When Ge3TeSe2 (P3m1) is calculated with r²SCAN+D4, the volume is 24.7 Å³/atom.